With HSE06 ΔSCF on r2SCAN+rVV10 geometries, we obtain for a C atom (bonded to H and 2 C; one of 3 alike) of intact adsorbed pyridine on bare (0001)-oriented slab of hexagonal La2O3 (θ = 0.83 nm⁻²) (remark: its lab check passed, but had no case like this; a little less sure, as it converged slowly) a core-level C 1s binding energy (from the vacuum level of the adsorbate-free surface, calibrated to one measured line) of 290.46 eV. Calculations on aqueous [Hg(C2H7NO)(OH)]⁺ (distorted T-shaped, singlet, ligand bound by 1 alcohol OH and 1 amine N, protonated at coordinated alcohol O; ligand, in any protonation state: ethanolamine) with ωB97M-V/SMD//B3LYP-D4 with no outer waters yield a Wiberg bond order from Hg to the ligand's amine N of 0.39 and a Wiberg bond order from Hg to hydroxide of 0.47. Calculations on Co on Al's site in wurtzite AlN (P63mc) (charge 0, spin 2, about Cs symmetry, nucleus: Al with 4 N at 1.89 to 1.90 Å, 3.11 Å from the atom with the most spin, mean of 2 alike) with r2SCAN on HSE06 geometries yield a net spin on the atom (in its Voronoi cell) of 0.013 electrons. Calculations on a defect pair of substitutional bismuth and substitutional tellurium in Si (silicon) (charge +1, atom: Te with 6 Si at 2.55 to 3.18 Å and 1 Bi at 3.23 Å, part of the defect) with PBEsol ΔSCF on r2SCAN geometries (remark: such values missed their lab check, which had only other elements; one k-point can split like atoms by about 0.3 eV) yield a core-level Te 3d binding-energy shift (relative to Te on Si's site at charge +2) of -1.14 eV. With r2SCAN+rVV10 on rescaled rev-vdW-DF2 geometries, we obtain for inward diffusion of H at the Si/Ti-terminated C54-TiSi2(131) surface (axes a < b < c, 1.4 H atoms/nm², from its most stable site up to 2.15 Å deep to that 2.15 to 4.3 Å deep) (remark: not checked against measurements) an overall barrier (without zero-point energy) of 0.41 eV. With PBEsol on HSE06 geometries, we obtain for vanadium (V, which isn't a vacancy) on Si's site next to a vacancy of Si in 4H-SiC (P63mc) (4H polytype, charge -1, spin 1, on the hexagonal site of Si and the quasi-cubic site of Si, about Cs symmetry, nucleus: Si with 4 C at 1.83 to 1.90 Å, 3.7 Å from the atom with the most spin, mean of 2 alike) a net spin on the atom (in its Voronoi cell) of 0.007 electrons. Calculations on germanium–germanium bond cleavage of Ge(GeH3)2(OH)–GeH3 by acid hydrolysis with H3O⁺ in water, modelling germanium (reactants plus 3 explicit H2O, etchant conc. 1 M, direct non-adduct route) with ωB97M-V/C-PCM//B3LYP-D4 (remark: this method missed its lab check; the change with temperature is unreliable; probably too high, as the hydronium must stay beside the bond; ωB97M-V's barriers for Ge and SiGe are far above those from measured etch rates) yield a log10 of the Eyring rate per bond in s⁻¹ (80 °C, 1 mol/L of etchant) of -16.1 and a log10 of the Eyring rate per bond in s⁻¹ (160 °C, 1 mol/L of etchant) of -12.6. Calculations on a defect pair of aluminum incorporated on the scandium sublattice and a scandium vacancy defect in bixbyite scandia (charge-state-specific ground-state geometry) with DD-r2SCAN (remark: the pair may not be bound; not checked against measurements) yield a relaxation volume (charge -3, Fermi level at the valence band top) of 2.0 Å³, a relaxation volume (charge -3, Fermi level at the conduction band bottom) of -1.9 Å³, a slope of the formation energy with tensile biaxial strain in the (001) plane (charge -3, Fermi level at the valence band top, minimum over orientations) of -37 meV/%, a slope of the formation energy with tensile biaxial strain in the (001) plane (charge -3, Fermi level at the valence band top, maximum over orientations) of -21 meV/%, a slope of the formation energy with tensile strain under uniaxial stress along [110] (charge -3, Fermi level at the valence band top, minimum over orientations) of -66 meV/% and a slope of the formation energy with tensile strain under uniaxial stress along [110] (charge -3, Fermi level at the valence band top, maximum over orientations) of 38 meV/%.